Calculated properties

At the r²SCAN level, YAuSi3 (space group P2/m, #10) shows a permittivity at 633 nm (ε1) of 7.1 and a permittivity at 633 nm (ε2) of 22.